DFT results

| crystal | system | method | remark | smallest bond length d(Ti–I) [angstrom] | d_max(Ti–I) [angstrom] | Ti–O(surf) bond length [angstrom] | shortest Ti–Ru bond length to the surface [angstrom] | d_max(Ti–Ru_surf) [angstrom] | height along the surface normal, measured from the adsorbate-free slab's topmost heavy atom [angstrom] |
|---|---|---|---|---|---|---|---|---|---|
| Ru(0001)-(2×2) with 0.25 ML of O in hcp sites | Ti atom (bonded to 4 I, and to O and 2 Ru of the surface) of intact adsorbed TiI4, coverage 0.99 per nm² | r2SCAN+rVV10 | partly dissociated, with a bond stretched by over 18%; at best metastable, as a reacted form is lower; a bond of the surface opens | 2.64 | 3.09 | 1.77 | 2.94 | 3.06 | 1.2 |